1. rhombohedral C3 N6 Y2 (#167), absolute temperature 300 K: r2SCAN cutoff frequency for 90% of the phonon heat transport in 100 nm grains 207 cm⁻¹
2. monoclinic C3 N6 Sm2 (#12), absolute temperature 600 K: r2SCAN cutoff frequency for 90% of the phonon heat transport in 100 nm grains 245 cm⁻¹
3. rhombohedral K1 O12 P3 Zr2 (#167), absolute temperature 300 K: r2SCAN cutoff frequency for 90% of the phonon heat transport in 100 nm grains 315 cm⁻¹
4. NZP-type CdZr4(PO4)6, absolute temperature 300 K: r2SCAN cutoff frequency for 50% of the phonon heat transport in 100 nm grains 80 cm⁻¹
5. rhombohedral copper rhodium fluoride CuRhF6 (#148), absolute temperature 300 K: r2SCAN cutoff frequency for 50% of the phonon heat transport in 100 nm grains 88 cm⁻¹, cutoff frequency for 90% of the phonon heat transport in 100 nm grains 190 cm⁻¹
6. monoclinic CdSO4·H2O (#14), absolute temperature 300 K: r2SCAN cutoff frequency for 90% of the phonon heat transport in 100 nm grains 117 cm⁻¹
7. C3H4LiN7O (P-1), at 300 K: r2SCAN+rVV10 cutoff frequency for 50% of the phonon heat transport in 100 nm grains 68 cm⁻¹, cutoff frequency for 90% of the phonon heat transport in 100 nm grains 141 cm⁻¹
8. eringaite (Ca3Sc2Si3O12), absolute temperature 300 K: r2SCAN cutoff frequency for 50% of the phonon heat transport in 100 nm grains 100 cm⁻¹, cutoff frequency for 90% of the phonon heat transport in 100 nm grains 273 cm⁻¹
9. bartelkeite (PbFeGe3O7(OH)2·H2O), absolute temperature 300 K: r2SCAN+U cutoff frequency for 90% of the phonon heat transport in 100 nm grains 303 cm⁻¹
10. CaTa2O6 (P42/mnm), at 300 K: r2SCAN cutoff frequency for 50% of the phonon heat transport in 100 nm grains 84 cm⁻¹, cutoff frequency for 90% of the phonon heat transport in 100 nm grains 293 cm⁻¹
11. monoclinic gadolinium tungsten oxide Gd2W4O15 (#14), absolute temperature 300 K: r2SCAN cutoff frequency for 90% of the phonon heat transport in 100 nm grains 161 cm⁻¹
12. monoclinic Co1 O6 P2 (#15), absolute temperature 600 K: r2SCAN+U cutoff frequency for 50% of the phonon heat transport in 100 nm grains 76 cm⁻¹, cutoff frequency for 90% of the phonon heat transport in 100 nm grains 553 cm⁻¹
13. trigonal Al2 K2 O7 Sb2 (#164), absolute temperature 300 K: r2SCAN cutoff frequency for 90% of the phonon heat transport in 100 nm grains 245 cm⁻¹
14. monoclinic C4H8Cl2CoO2 (#15), absolute temperature 300 K: r2SCAN+rVV10 cutoff frequency for 90% of the phonon heat transport in 100 nm grains 183 cm⁻¹
15. Nd3Au3Sb4 (I-43d), at 300 K: r2SCAN+rVV10 cutoff frequency for 50% of the phonon heat transport in 100 nm grains 35 cm⁻¹, cutoff frequency for 90% of the phonon heat transport in 100 nm grains 95 cm⁻¹
16. cubic sodium yttrium ruthenium hydride NaYRuH6 (#216), absolute temperature 600 K: r2SCAN cutoff frequency for 90% of the phonon heat transport in 100 nm grains 179 cm⁻¹
17. MnFe2Sb2(PO4)6 (R-3), at 300 K: r2SCAN+U cutoff frequency for 50% of the phonon heat transport in 100 nm grains 93 cm⁻¹
18. cubic C6 Cs2 Fe1 N6 Ni1 (#225), absolute temperature 300 K: r2SCAN cutoff frequency for 90% of the phonon heat transport in 100 nm grains 236 cm⁻¹
19. rhombohedral Fe2 O4 Si1 (#148), absolute temperature 600 K: r2SCAN+U cutoff frequency for 50% of the phonon heat transport in 100 nm grains 113 cm⁻¹, cutoff frequency for 90% of the phonon heat transport in 100 nm grains 306 cm⁻¹
20. alpha-HIO3, absolute temperature 300 K: r2SCAN+rVV10 cutoff frequency for 90% of the phonon heat transport in 100 nm grains 205 cm⁻¹